Calculated properties

Formula, Space group, System, Functional, Remark, Result
the reaction CH3* → CH2* + H* on Si-terminated Mo3Si(110) precovered with 7.4 CH3 per nm², -, 1.35 nm² cell, harmonic transition-state theory on optB88-vdW//rev-vdW-DF2, "the same calculation in rev-vdW-DF2 missed its lab check on clean surfaces' barriers; the layer has a lower arrangement that the search missed; the barrier may be too high, as the path starts above the reactants' lowest state", base-10 logarithm of the forward reaction rate constant in s⁻¹ at 200 °C 2.2; base-10 logarithm of the forward reaction rate constant in s⁻¹ at 300 °C 4.1; base-10 logarithm of the forward reaction rate constant in s⁻¹ at 400 °C 5.4
"bare, unpassivated NiSi(010) (space group No. 62, Pnma setting, b shortest)", -, "N atom (in C2H6N; bonded to 2 C, and to Si of the surface) of reacted Sn(NMe2)4 (split into C6H18N3Sn (on Ni and Si) and C2H6N (on Si)), adsorption density 0.44 nm⁻²", r²SCAN ΔSCF on r²SCAN+rVV10 geometries, "its lab check passed, but had no case like this; the thin slab distorts; the surface is metastable, as it has a lower form; other products may be lower", "E_B(N 1s) (E_F = 0, calibrated to one experimental line) 398.25 eV"
a-In-Ga-O (cation ratio In:Ga = 2:1), -, "In atom (with a share of the trapped electrons; neighbours O at 2.18, 2.24 and 2.31 Å; nearest metal Ga at 3.09 Å; 2.82 Å from the defect) at interstitial H (charge -1; as a hydroxyl; nearest metals Ga at 2.3 Å, In at 2.4 Å, In at 2.5 Å, In at 2.7 Å and In at 2.8 Å)", LAK ΔSCF on r²SCAN geometries, "not checked against measurements; a learned potential made the glass; it may ionize in a larger cell; metals trap two of the electrons, and in HSE06 such forms are almost never as stable as charge +1; without the cell's charged background, about 0.2 eV higher per unit of positive charge", In 3d BE shift vs. mean In BE of the defect-free film -0.72 eV
wurtzite GaN, P63mc, "Mn on Ga's site next to Sn on Ga's site, charge +1, spin 2, about C1 symmetry, nucleus: Ga with 4 N at 1.94 to 1.95 Å, 3.18 Å from the atom with the most spin", DD-PBE0 on HSE06 geometries, -, spin density integrated over the atom's Voronoi cell 0.011 electrons
a-In-Zn-O (cation ratio In:Zn = 1:1), -, "O atom (of a hydroxyl; neighbours In at 2.07 Å (which has 5 O), In at 2.30 Å (6 O), In at 2.47 Å (6 O); H at 1.010 Å; 1.01 Å from the defect) at interstitial H (charge +1; as a hydroxyl; nearest metals In at 2.6 Å, Zn at 2.6 Å, In at 2.6 Å, In at 2.7 Å and In at 3.2 Å)", r²SCAN ΔSCF, "a learned potential made the glass; without the cell's charged background, about 0.2 eV higher per unit of positive charge", O 1s BE shift vs. mean O BE of the defect-free film 1.24 eV
reaction of the F⁻ anion with the silicon nitride model compound SiF3-N(SiH3)2 to break the Si–N bond under aqueous conditions, -, "etchant at 1 mol/L, no additional explicit waters, associative path", LC-ωPBE-D3(BJ)/SMD//B3LYP-D4, "this method missed its lab check; no saddle was found, so a constrained structure stands in for it; in ωB97M-V/SMD it lies below a neighboring minimum, so is no barrier from that side; with so few waters the separated reactants lie too high, so the etchant seems too reactive", ΔG‡(TS2) with respect to the separated reactants for Si–N bond scission at 25 °C 67.9 kJ mol⁻¹
the reaction Si3H8* → SiH3SiHSiH3* + H* on Si-terminated tetragonal WSi2(112) precovered with 9.6 CO per nm², -, 1.24 nm² cell, rev-vdW-DF2, "the layer has a lower arrangement that the search missed; the surface itself rearranges; counts from the reactant's rearranged layer; the top may be too high, as its layer is in a higher form than the reactant's; the search may have missed a lower arrangement of the layer; may include a further rebuilding of the surface; the layer is metastable", "Si–H distance in the transition state, breaking bond 1.76 Å; absolute value of the transition-state imaginary frequency, frozen slab 548 1/cm; transition-state net Bader charge of the adsorbate 0.15 e; zero-point energy correction to the forward activation energy -0.10 eV"
self-trapped holes (a peroxide at charge +2) in amorphous In-Ga oxide (In:Ga = 1:5), -, "on atoms within a few Å of a VBM O site, originally bonded to Ga at 1.77 Å and Ga at 1.78 Å", HSE06 (relaxed in HSE06), "a learned potential made the glass; not checked against measurements, and a related check on crystals missed; one site in one model", correlation energy U -0.51 eV
monoclinic ZrO2, P21/c, "complex of a scandium-on-zirconium substitution and a fluorine-on-oxygen substitution, charge +1, spin 1/2, on the O site with 3 Zr at a mean 2.09 Å, about C1 symmetry, nucleus: O with 1 Sc at 2.16 Å and 2 Zr at 2.19 to 2.26 Å, with the most spin", hybrid DFT (HSE06), -, site-projected net spin of p character (PAW sphere) 0.668 electrons
tetragonal Al3Ti, I4/mmm, "free-standing [110] nanowire (d = 1.33 nm), D0_22, 48-atom repeat unit (Al36Ti12)", DFT (r2SCAN), "magnetic here, unlike the bulk, perhaps spuriously", largest local magnetic moment on any atom 1.40 Bohr magnetons; algebraically smallest magnetic moment on any atom (largest moment defined as positive) -0.19 Bohr magnetons; signed sum of atomic magnetic moments in the 48-atom cell 5.45 Bohr magnetons
hexagonal Ru, P63/mmc, "Ti_Ru + O_i defect complex, supercell size: 96 sites", DFT (r2SCAN), not checked against measurements, binding energy E_b in the most energetically favorable arrangement identified (positive values indicate attraction) 1.051 eV
Rh, Fm-3m, "free-standing 3.08 nm thick (111) film, 14 atomic layers, with 8 O atoms/nm² adsorbed in an ordered layer on the top face", DFT (r2SCAN), -, electronic density of states D(E_F) per atom of the conducting material 1.28 states/(eV atom)
clean AlSb(110), -, "reaction H2S(g) → SH* + H* (dissociative adsorption; SH goes to the Al atom and H to the Sb atom) at two bonded surface atoms (bare Al and bare Sb), 1.61 nm² cell", r²SCAN+rVV10, this method missed its lab check on barriers, forward reaction barrier from the adsorbed state 0.86 eV; apparent barrier referenced to separated reactants -0.13 eV; backward reaction barrier 0.68 eV
"splitting of surface-bound Ti(CH3)Cl2 into surface-bound Ti(CH3)Cl and one chlorine adatom on the silicon/titanium-terminated (131) face of C54 TiSi2 (a-axis shortest, c-axis longest)", -, -, RPBE//rev-vdW-DF2, -, reaction barrier measured from the adsorbed reactant 0.93 eV
the reaction CH3CH2OH* + Cl* → CH3CH2O* + HCl* on Ir(111) precovered with 7.8 Cl per nm², -, 1.03 nm² cell, r²SCAN+rVV10//rev-vdW-DF2, "not checked against measurements; the layer rearranges into a higher form than its reference, and a lower one may exist; the search may have missed a lower arrangement of the layer", ΔE of reaction with adsorbates at infinite separation 1.16 eV
tetragonal MgF2, -, interstitial ruthenium atom, G0W0@r²SCAN + r²SCAN relaxation energies, a lower state may be missing; less sure for a partly filled d or f shell; an unsure finite-size correction; the host's gap may be too narrow; not converged with the cell's size; not checked against measurements, (+3/+2) triple donor level above the valence band 4.82 eV; (+2/+1) double donor level above the valence band 6.48 eV
aqueous Si(OH)3-F + H2O reaction (Si-F cleavage), -, "in water alone, 1 additional explicit solvent water, associative mechanism", ωB97M-V/C-PCM//B3LYP-D4, this method missed its lab check, Gibbs free energy of activation ΔG‡ at 25 °C for the greatest climb from the reactants or any previously reached minimum 102.7 kJ mol⁻¹; decadic logarithm of the Eyring–Polanyi rate per bond in s⁻¹ at 25 °C in neat water -5.2
complexation reaction [Ce(C3H2O4)(H2O)8]⁺ + C3H2O4²⁻ → [Ce(C3H2O4)2(H2O)4]⁻ + 4 H2O in water, -, "ligand, in any protonation state: malonate", ωB97M-V/C-PCM//B3LYP-D4 with no outer waters, the same calculation in ωB97M-V/SMD missed its lab check, log K for binding at 25 °C 18.5
gaseous PH2(tBu), -, name: (tert-butyl)phosphine, binary-encounter-Bethe (BEB) theory on G0W0 levels//ωB97X-D3(BJ), not checked against measurements, total electron impact ionisation cross-section at 10 eV 0.119 Å²; total electron impact ionisation cross-section at 12 eV 0.615 Å²; total electron impact ionisation cross-section at 15 eV 2.36 Å²; total electron impact ionisation cross-section at 20 eV 6.23 Å²; total electron impact ionisation cross-section at 30 eV 11.7 Å²; total electron impact ionisation cross-section at 50 eV 15.8 Å²
surface decomposition of C2H5* to C2H4* + H* on the Si termination of Mo5Si3(110), -, -, optB88-vdW//rev-vdW-DF2, the same calculation in rev-vdW-DF2 missed its lab check, reaction barrier measured from the adsorbed reactant 1.24 eV
a-In-Zn-O (cation ratio In:Zn = 1:3), -, "O atom (bonded to 1 In and 3 Zn; 3.86 Å from the defect) at interstitial H (charge +1; as a hydroxyl; nearest metals Zn at 2.4 Å, Zn at 2.5 Å, In at 2.6 Å, In at 2.7 Å and In at 2.7 Å)", LAK on r²SCAN geometries, such values missed their lab check; a learned potential made the glass, ¹⁷O C_Q 2.02 MHz
gaseous GeCl2(NEtMe), -, name: dichloro(ethylmethylamido)germanium, binary-encounter-Bethe (BEB) theory on G0W0 levels//ωB97X-D3(BJ), not checked against measurements, total electron impact ionisation cross-section at 70 eV 21.5 Å²; total electron impact ionisation cross-section at 100 eV 20.7 Å²; total electron impact ionisation cross-section at 200 eV 16.0 Å²; total electron impact ionisation cross-section at 500 eV 9.18 Å²; total electron impact ionisation cross-section at 1000 eV 5.51 Å²
a-In–Ga–Zn–O with cation ratio In:Ga:Zn = 2:1:3, -, "O atom (bonded to 1 In, 1 Ga and 2 Zn; 2.81 Å from the defect) at an O vacancy (charge 0; the missing O was bonded to 2 In and 1 Zn; nearest metals Zn at 1.3 Å, In at 2.1 Å, In at 2.2 Å, Ga at 2.9 Å and Ga at 3.0 Å)", DFT (r2SCAN), not checked against measurements; a learned potential made the glass; with the core hole its sign may differ, "initial-state O 1s core-level binding energy shift relative to the O average in the defect-free film 0.83 eV; initial-state contribution to the O 1s binding energy shift, referenced to the same atom with no defect present -0.01 eV"
HfZrO4, Pc, "La on Zr's site next to a vacancy of O, on the O site with 1 Hf + 2 Zr neighbours at a mean 2.11 Å, net spin 1 μB at charge -2 and 0 μB at charge -3", hybrid DFT (HSE06), one charge is never the lowest (negative U), offset ΔQ of the potential energy curve minima for charge states -2 and -3 2.76 amu^½ Å; largest atomic displacement between the -2 and -3 charge states 0.19 Å
surface decomposition of CH2CHNH2* to CHCHNH2* + H* on the Al termination of Ni2Al3(10-11), -, -, harmonic transition-state theory on optB88-vdW//rev-vdW-DF2, the same calculation in rev-vdW-DF2 missed its lab check on barriers; a much lower path may exist, "base-10 logarithm of the forward reaction rate constant in s⁻¹ at 200 °C -1.6; base-10 logarithm of the forward reaction rate constant in s⁻¹ at 300 °C 1.1; base-10 logarithm of the forward reaction rate constant in s⁻¹ at 400 °C 3.0; lg(k_rev/s⁻¹) at 300 °C, site-normalised, unit coverages 1.1; log10 of the reaction probability per incident gas molecule at 300 °C 0.0"
BN, F-43m, "C on B's site next to Mg on B's site, charge +1, spin 1/2, about Cs symmetry, nucleus: N with 4 B at 1.55 to 1.57 Å, 2.33 Å from the atom with the most spin", r²SCAN on HSE06 geometries, -, ¹⁴N quadrupole coupling constant e²qQ/h 0.44 MHz; spin density integrated over the atom's Voronoi cell 0.057 electrons
bare Mo(110), -, "one impact of a neutral 25 eV Ar atom, incident along the normal, aimed at a point 0.1 Å from the highest Mo atom, on a line that passes 0.10 Å from Mo at the top and 1.47 Å from Mo 2.1 Å below the top, slab at 0 K, depths below the host's highest atom, negative above it", r²SCAN molecular dynamics, "one trajectory, not a mean", r(projectile–nearest atom) at t = 41.7 fs 2.60 Å; r(projectile–nearest atom) at t = 53.7 fs 3.57 Å; r(projectile–nearest atom) at t = 65.3 fs 4.03 Å; r(projectile–nearest atom) at t = 76.8 fs 4.53 Å
"Si dangling bond with one Ge, one O and one Si neighbour near the interface of HfO2/SiO2 on (001)-oriented Si0.5Ge0.5 strained to Si", -, "0.4 Å into the Si0.5Ge0.5 from interface 4, the lower (001) face of Si0.5Ge0.5 against SiO2, total charge 0, reaction: Si-H + H′2 → Si-H′ + HH′", HISS, one path at one site in one model; the products have a lower arrangement; the same calculation in HSE06 missed its lab check, "activation energy for the reverse reaction, E_a,r 1.84 eV; reaction energy 0.63 eV"
metathesis reaction Mo(CH3)2F4 + Al(CH3)3 → Mo(CH3)3F3 + Al(CH3)2F in the gas phase, -, -, PBE0-D3(BJ)//ωB97X-D3(BJ), not checked against measurements; a lower saddle may exist, "Δ‡H at 298 K (singlet PES, referenced to separated reactants) -29.3 kJ mol⁻¹"
"interfacial Zr in the Rh(111)/SiO2(0001) coincidence interface (crystalline SiO2, α-quartz structure, O-terminated)", -, "one impurity atom per 0.81 nm², near-coincidence match of 13:4 surface cells, in-plane rotation 13.9°, misfit accommodated by straining SiO2 -1.5% and -1.5%", RPBE, "the same calculation in r2SCAN missed its lab check; an idealized interface, with no sites tried inside the SiO2; the fracture surfaces are metastable; the bare oxygen-rich face may have a lower form", "Rice-Wang change in cleavage work per impurity atom (negative when embrittling), impurity left on the Rh side of the cleaved interface 3.11 eV"
orthorhombic TiSi, Pnma, "diffusion of interstitial magnesium, b < c < a", RPBE on r²SCAN geometries, not checked against measurements, "energy barrier for migration parallel to [010] 1.71 eV; E_m (3D) 1.73 eV; solution energy at the highest saddle point, relative to bulk Mg 7.00 eV; energy of the true interstitial relative to the lowest-energy configuration, in which it occupies a host site 0.39 eV; migration barrier for purely interstitial diffusion, without occupying a host lattice site 1.32 eV"
glassy Y2O3, -, "one He atom, lowest-energy interstitial site of one cell, centre 2.43 Å from the nearest pristine host atom, shortest contact with the host He···Y 2.46 Å, static configuration", r²SCAN+rVV10, a learned potential made the glass, harmonic vibrational frequency of the guest's highest mode with the glass atoms frozen 360 1/cm; harmonic vibrational frequency of the guest's 2nd highest mode with the glass atoms frozen 230 1/cm; harmonic wavenumber ν̃ of the 3rd highest guest mode in a rigid glass matrix 200 1/cm